Calculated properties

Q: What does vdW-DF-cx give for Zn₆SeS₂Te₃ (P31m, trigonal) (remark: doubtful: it includes the strain energy of another functional's geometry)?
A: The energy of mixing from Zn2SeTe and Zn2STe in the P3m1 structure is -1.504 meV/atom.